SrAg2SnSe4 (No. 23); r2SCAN+rVV10; electron mass (along a) 0.18 m_e; electron mass (along b) 0.30 m_e; electron mass (along c) 0.44 m_e